Ta₂O₅ [Cmmm], (010) face, 13.0 Å thick layer | GGA-PBEsol | CBM depth below vacuum 4.72 eV [experiment: Ta2O5 (phase not stated): electron affinity 3.3 eV]
RuPdSi₄ [R3̄m], (112̄0) face, 8.0 Å thick layer | GGA-PBE | density of states within about 0.2 eV of the Fermi energy 0.560 states/eV per atom
baddeleyite-type TiO₂, (001) face, 7.5 Å thick layer | LDA (remark: doubtful: it includes the strain energy of another functional's geometry) | surface energy 1.19 J/m2 [experiment: TiO2 (rutile, P42/mnm): mean surface energy 2.2 J/m² (surface enthalpy)]
MnFe₆ [C2/m] | PET-OMat-S (machine-learned potential) | ΔHf 0.03 eV/atom
SrPdCdGa₂ [P4/nmm], (110) face, 4.4 Å thick layer | GGA-PBEsol (remark: doubtful) | density of states within about 0.2 eV of the Fermi energy 0.715 states/eV per atom
PtZnAl₄ [I422], (100) face, 9.2 Å thick layer | GGA-PBE (remark: doubtful) | density of states within about 0.2 eV of the Fermi energy 0.405 states/eV per atom
orthorhombic PtSi [Pnma] | revPBE | density of states within about 0.2 eV of the Fermi energy 0.226 states/eV per atom
Li₇TaO₆ [R3], N at the O position (6-fold site), dopant: N, 16.7% | GGA-PBEsol | calculated widest gap in the density of states around EF 2.902 eV | calculated gap between the highest occupied and lowest unoccupied levels 0.420 eV
TiSSe [P3m1], 2D form, 2-layer-thick film | r²SCAN (remark: doubtful) | WF 5.63 eV
MnAl2Te4 [Fmm2], Ag substituting for Mn, 1 in 4 | PET-OMat-S (machine-learned potential) | ΔE_sub 0.19 eV
CrB-type BaPb, (001) face, 14.4 Å thick layer | RPBE+D3 | WF 2.84 eV
ordered W₀.₈Mo₀.₂N [P6̄m2], C at the N position (site 1 of 3), 1 out of 20 | r²SCAN (remark: doubtful: the cells may differ in a second way, such as a distortion that only some of them made, so their differences needn't come from the stated change) | density of states within about 0.4 eV of the Fermi energy 0.495 states/eV per atom
vacancy-ordered double perovskite Cs₂SnCl₆, (111) face, 11.9 Å thick layer | GGA-PBEsol | calculated minimum vertical band gap 2.799 eV [experiment: bulk Cs2SnCl6 (vacancy-ordered double perovskite, Fm-3m): band gap 3.9 eV]
MnNiP [Pnma], (010) surface, 6.9 Å film | PET-OMat-S (machine-learned potential) | surface energy 1.69 J/m2
Li₃Al₂ [R3̄m], Fe at the Al position, +1% biaxial strain in the (0001) plane (cubic {111}), 1 in 14 substituted | GGA-PBEsol | ΔE_sub 1.53 eV
B2 FeCo [Pm3̄m] | r²SCAN | arithmetic mean of the Voigt and Reuss shear moduli 116.8 GPa | modulus of elasticity (Hill average) 293.1 GPa | max. atomic spin moment ms 3.039 Bohr magnetons | mixing energy relative to Fe and Co in the Im3̄m structure -211.1 meV atom⁻¹ | Poisson's ratio (Hill) 0.255 | polycrystalline P-wave velocity 6.518 km/s [experiment: ordered moment 2.9 μB (for Fe)]